Computed values

monoclinic HfO2 in P21/c, Al on Hf's site next to La on Hf's site, charge -1, spin 1/2, about C1 symmetry, nucleus: O with 3 Hf at 2.05 to 2.12 Å, 4.76 Å from the atom with the most spin; PBEsol on HSE06 geometries (remark: this charge is never the stable one); isotropic ¹⁷O hyperfine coupling a -4.02 MHz; axial ¹⁷O hyperfine coupling b (A∥ = a + 2b) -4.52 MHz; quadrupole coupling eQVzz/h of ¹⁷O -0.42 MHz; net spin on the atom (in its Voronoi cell) 0.028 electrons
alpha-Al2O3 in R-3c, Cu at an interstitial site adjacent to Ga substituting for Al, charge +3, spin 1, about C1 symmetry, nucleus: O with 1 Cu at 1.90 Å, 3 Al at 1.90 to 2.11 Å and 1 Ga at 2.20 Å, 1.9 Å from the atom with the most spin; DD-PBE0 on HSE06 geometries; isotropic ¹⁷O hyperfine coupling a -19.7 MHz; axial ¹⁷O hyperfine coupling b (A∥ = a + 2b) -15.3 MHz; quadrupole coupling eQVzz/h of ¹⁷O -3.57 MHz; net spin on the atom (in its Voronoi cell) 0.160 electrons
indium gallium zinc oxide InGaZnO4 in P2/m, N at an interstitial site, Ga and Zn ordered in rows, charge 0, spin 1/2, about Cs symmetry, nucleus: O with 2 Ga at 1.94 to 2.00 Å and 2 Zn at 1.96 Å, 2.59 Å from the atom with the most spin; DD-PBE0 on HSE06 geometries; isotropic ¹⁷O hyperfine coupling a 3.48 MHz; axial ¹⁷O hyperfine coupling b (A∥ = a + 2b) -1.13 MHz; quadrupole coupling eQVzz/h of ¹⁷O 1.64 MHz; net spin on the atom (in its Voronoi cell) 0.002 electrons
ordered Hf0.5Zr0.5O2 in Pc, H at an interstitial site adjacent to Si substituting for Hf, polar orthorhombic phase, Hf and Zr in alternate (001) planes, charge 0, spin 1/2, about C1 symmetry, nucleus: O with 1 H at 1.00 Å, 2 Zr at 2.17 to 2.29 Å and 1 Hf at 2.22 Å, 2.81 Å from the atom with the most spin; PBEsol on HSE06 geometries (remark: this charge is never the stable one); isotropic ¹⁷O hyperfine coupling a -60.2 MHz; axial ¹⁷O hyperfine coupling b (A∥ = a + 2b) -13.9 MHz; quadrupole coupling eQVzz/h of ¹⁷O -5.04 MHz; net spin on the atom (in its Voronoi cell) 0.079 electrons